DFT results

At the r2SCAN level, CsCuNiF6 (space group Imma) shows a maximum local moment m_max of 1.42 μ_B, a μ0M of 0.00 T, an unsigned degree of spin polarisation at EF of 96 % and an energy of the lowest non-ferromagnetic order relative to the ferromagnetic state of -84.2 meV per magnetic atom. At the r2SCAN level, FeU2Si (space group I4/mcm) (remark: the magnetic order is undecided) shows a maximum local moment m_max of 2.50 μ_B, a μ0M of 0.49 T and an unsigned degree of spin polarisation at EF of 49 %. At the r2SCAN level, Ti2Pr2O3Se2 (space group I4/mmm) (remark: 4f moments left out) shows a maximum local moment m_max of 0.85 μ_B, a μ0M of 0.00 T, an unsigned degree of spin polarisation at EF of 0.0 % and an energy of the lowest non-ferromagnetic order relative to the ferromagnetic state of -108 meV per magnetic atom. According to r2SCAN+U, ZnFe5O8 (space group F-43m) has a maximum local moment m_max of 4.01 μ_B, a μ0M of 1.23 T and an energy of the lowest non-ferromagnetic order relative to the ferromagnetic state of -65 meV per magnetic atom. In experiments on Zn0.5Fe2.5O4 (alloy, spinel, Fd-3m), the saturation moment per atom is 0.829 μB. According to r2SCAN+U, HfMnO3 (space group R-3) has a maximum local moment m_max of 4.23 μ_B, a μ0M of 0.00 T and an energy of the lowest non-ferromagnetic order relative to the ferromagnetic state of -11 meV per magnetic atom. According to r2SCAN, EuRu2Ge2 (space group Fddd) has a maximum local moment m_max of 6.80 μ_B, a μ0M of 0.81 T, an unsigned degree of spin polarisation at EF of 69 % and an energy of the lowest non-ferromagnetic order relative to the ferromagnetic state of 8 meV per magnetic atom. According to r2SCAN+U, K2MgCrF6 (space group P4/mmm) has a maximum local moment m_max of 3.13 μ_B, a μ0M of 0.00 T and an energy of the lowest non-ferromagnetic order relative to the ferromagnetic state of -8 meV per magnetic atom. At the r2SCAN+U level, Co4CaO5 (space group Cmc2_1) shows a maximum local moment m_max of 2.47 μ_B, a μ0M of 0.00 T and an energy of the lowest non-ferromagnetic order relative to the ferromagnetic state of -39.2 meV per magnetic atom. According to r2SCAN, KCeO2 (space group R-3m) has a maximum local moment m_max of 0.92 μ_B, a μ0M of 0.16 T and an energy of the lowest non-ferromagnetic order relative to the ferromagnetic state of 0.0 meV per magnetic atom. According to r2SCAN+U, V4AlLiO6 (space group C2) has a maximum local moment m_max of 2.15 μ_B, a μ0M of 0.00 T and an energy of the lowest non-ferromagnetic order relative to the ferromagnetic state of -321 meV per magnetic atom. According to r2SCAN, OsLa2Ca3 (space group P4/mmm) has a maximum local moment m_max of 0.05 μ_B, a μ0M of 0.02 T, an unsigned degree of spin polarisation at EF of 10 % and an energy of the lowest non-ferromagnetic order relative to the ferromagnetic state of 9.1 meV per magnetic atom. According to r2SCAN+rVV10, MnBi2O3F3 (space group P2_1) (remark: the magnetic order is undecided) has a maximum local moment m_max of 3.17 μ_B, a μ0M of 0.39 T and an energy of the lowest non-ferromagnetic order relative to the ferromagnetic state of 0.1 meV per magnetic atom. At the r2SCAN level, NiSr8 (space group I-4m2) shows a maximum local moment m_max of 0.21 μ_B, a μ0M of 0.01 T and an unsigned degree of spin polarisation at EF of 22 %. At the r2SCAN level, Mn4FeSb4 (space group P63/mmc) shows a maximum local moment m_max of 3.83 μ_B, a μ0M of 1.12 T, an unsigned degree of spin polarisation at EF of 7 % and an energy of the lowest non-ferromagnetic order relative to the ferromagnetic state of 12 meV per magnetic atom. According to r2SCAN+U, V2MnF6 (space group P4_2/mnm) has a maximum local moment m_max of 4.26 μ_B, a μ0M of 0.10 T and an energy of the lowest non-ferromagnetic order relative to the ferromagnetic state of -6 meV per magnetic atom. According to r2SCAN, Co5Se4 (space group P4mm) has a maximum local moment m_max of 2.02 μ_B, a μ0M of 0.00 T, an unsigned degree of spin polarisation at EF of 0.0 % and an energy of the lowest non-ferromagnetic order relative to the ferromagnetic state of -9.1 meV per magnetic atom. According to r2SCAN, Sn4Pd5Mn4 (space group P-4m2) (remark: the magnetic order is undecided) has a maximum local moment m_max of 4.24 μ_B, a μ0M of 0.82 T, an unsigned degree of spin polarisation at EF of 17 % and an energy of the lowest non-ferromagnetic order relative to the ferromagnetic state of 2 meV per magnetic atom. At the r2SCAN+U level, V4Zr5MgF30 (space group R-3) (remark: the magnetic order is undecided) shows a maximum local moment m_max of 2.26 μ_B, a μ0M of 0.00 T and an energy of the lowest non-ferromagnetic order relative to the ferromagnetic state of -2 meV per magnetic atom. At the r2SCAN level, RuTlF6 (space group R-3) shows a maximum local moment m_max of 1.62 μ_B, a μ0M of 0.00 T and an energy of the lowest non-ferromagnetic order relative to the ferromagnetic state of -3 meV per magnetic atom. At the r2SCAN+U level, FeLiF4 (space group Cmc2_1) shows a maximum local moment m_max of 3.91 μ_B, a μ0M of 0.00 T and an energy of the lowest non-ferromagnetic order relative to the ferromagnetic state of -55.1 meV per magnetic atom. According to r2SCAN+U+rVV10, TiCl2 (space group C2/c) has a maximum local moment m_max of 1.51 μ_B, a μ0M of 0.00 T and an energy of the lowest non-ferromagnetic order relative to the ferromagnetic state of -105 meV per magnetic atom. According to r2SCAN+U, CrPt2O6 (space group Pm) has a maximum local moment m_max of 2.11 μ_B, a μ0M of 0.25 T, an unsigned degree of spin polarisation at EF of 97 % and an energy of the lowest non-ferromagnetic order relative to the ferromagnetic state of 72 meV per magnetic atom. At the r2SCAN level, Fe4Ni5Ge3 (space group I-4m2) shows a maximum local moment m_max of 3.04 μ_B, a μ0M of 1.05 T, an unsigned degree of spin polarisation at EF of 26 % and an energy of the lowest non-ferromagnetic order relative to the ferromagnetic state of 6 meV per magnetic atom. According to r2SCAN+U, FeCoAgBa3O8 (space group Cm) (remark: the magnetic order is undecided) has a maximum local moment m_max of 3.26 μ_B, a μ0M of 0.43 T and an energy of the lowest non-ferromagnetic order relative to the ferromagnetic state of 0.4 meV per magnetic atom.